PBEsol predicts that Ag2AlTi in Cmcm, No. 63 (remark: doubtful: the cell and its end members may not have kept one structure) has an energy of mixing from TiAg3 and TiAl3 in the P63/mmc structure of -63.65 meV/atom. LDA gives Ti2Al3Ag3 in Pm (remark: doubtful: it includes the strain energy of another functional's geometry) an energy of mixing from TiAg3 and TiAl3 in the P63/mmc structure of -100.8 meV/atom.